Simulation summary

## SrZn$_{2}$N$_{2}$ (I4$_{1}$/amd)
r²SCANh results
volume: 16.2 Å³/atom